Computed values

Rh$_{5}$Pt$_{2}$ [C2/m, no. 12]
functional: r²SCAN
shear modulus of elasticity: 141 GPa
Young's modulus E: 363 GPa

Ca3Cu3Ga8 [Immm]
functional: r²SCAN+rVV10
shear modulus of elasticity: 56 GPa
Young's modulus E: 136 GPa

UPtZn [Pnma]
functional: r²SCAN
shear modulus of elasticity: 33 GPa
Young's modulus E: 90 GPa

NaHf$_{4}$N$_{5}$ [I4/m, no. 87]
functional: r²SCAN
shear modulus of elasticity: 177 GPa
Young's modulus E: 427 GPa